First-principles data

formula  space group  system  functional  r_min(Pd–Se), charge state q = -2 [angstrom]  magnitude of the Pd displacement from its lattice site for defect charge -2 [angstrom]
MgZnSe2  P-4m2  Pd_Zn, an ordered alloy  DD-RSH-CAM  2.42  1.06